First-principles data

Crystal, System, Theory, Remark, Quadrupole interaction constant eQV_zz/h for zirconium-91 [MHz], Voronoi spin population of the atom [electrons]
baddeleyite (ZrO2), "Cl(O)–Y(Zr) complex, charge +1, spin 1/2, on the O site with 3 Zr at a mean 2.09 Å, about C1 symmetry, nucleus: Zr with 6 O at 2.02 to 2.30 Å and 1 Cl at 2.47 Å, 2.3 Å from the atom with the most spin", r2SCAN on HSE06 geometries, this charge is never the stable one, 50.8, -0.008